According to optB88-vdW//rev-vdW-DF2, the reaction SiIOCH3* → SiOCH3* + I* on Si-terminated ZrSi2(021) (axes c < a < b) (remark: the same calculation in rev-vdW-DF2 missed its lab check) has an activation energy from the adsorbed reactant of 0.22 eV.